Calculated properties

Q: What does r²SCAN give for Ca5InSi2 (I4/mcm)?
A: The volume is 29 Å³ per atom.

Task: estimate the r²SCAN result for PaF4 (P-421c).
Answer: volume 14 Å³ per atom

Q: What does r²SCAN give for ZnAlB (P-3m1)?
A: The volume is 12 Å³ per atom.

Q: What does r²SCAN give for Sc2AlSnC (P4/mmm)?
A: The volume is 17 Å³ per atom.

Q: What does r²SCAN give for Hf2Ru5GaB2 (P4/mbm)?
A: The volume is 13 Å³ per atom.

Task: estimate the r²SCAN result for Sc5NbN6 (C2/m).
Answer: volume 11 Å³ per atom

Task: estimate the r²SCAN result for LaSc3Ag4 (P4/mmm).
Answer: volume 22 Å³ per atom

Q: What does r2SCAN+rVV10 give for KTlTaCl6 (P-31c)?
A: The volume is 30 Å³ per atom.

Q: What does r²SCAN give for Fe6Pd12Zn (R-3)?
A: The volume is 14 Å³ per atom.

Task: estimate the r2SCAN+rVV10 result for Ca2PdSb2 (C2/m).
Answer: volume 25 Å³ per atom

Task: estimate the r²SCAN result for NbCuGe2 (P4/nmm).
Answer: volume 15 Å³ per atom

Task: estimate the r²SCAN result for Ba3BiTe2O9 (P-3m1).
Answer: volume 16 Å³ per atom